a Σ9(114) grain boundary in Mo
functional: r2SCAN meta-GGA
boundary energy: 2.11 J/m²
excess volume: 0.292 Å
specific resistance: 0.866 fΩ m²